First-principles data

Q: What does r2SCAN+rVV10 give for orthorhombic MoGe2(001) deposited on 6H SiC(0001)B?
A: The d_min (film–substrate) is 2.04 Å and the potential step due to the interface dipole is -0.61 eV.

Q: What does r2SCAN+rVV10 give for hexagonal Ti(10-10) deposited on cubic GeTe(100)?
A: The d_min (film–substrate) is 2.46 Å and the potential step due to the interface dipole is -0.50 eV.

Q: What does r2SCAN+rVV10 give for trigonal Ta2N(10-10) deposited on orthorhombic BiVO4(010)?
A: The d_min (film–substrate) is 2.06 Å and the potential step due to the interface dipole is -0.72 eV.

Q: What does r2SCAN+rVV10 give for cubic Ni(100) deposited on hexagonal ZrTe(10-10)?
A: The d_min (film–substrate) is 2.47 Å and the contact potential difference (CPD) is 0.47 eV.

Q: What does r2SCAN+rVV10 give for W(110) (Im-3m) deposited on monoclinic GaTe(20-1)?
A: The d_min (film–substrate) is 2.63 Å and the potential step due to the interface dipole is 0.52 eV.

Task: estimate the r2SCAN+rVV10 result for rhombohedral Bi(0001) deposited on cubic Si(111).
Answer: d_min (film–substrate) 2.80 Å

Task: estimate the r2SCAN+rVV10 result for cubic HfMo2(100) deposited on tetragonal SrZnF4(001).
Answer: d_min (film–substrate) 2.15 Å and potential step due to the interface dipole 0.86 eV

Task: estimate the r2SCAN+rVV10 result for rhombohedral SrSn2As2(0001) deposited on orthorhombic CaCl2(010).
Answer: d_min (film–substrate) 3.36 Å and potential step due to the interface dipole -0.33 eV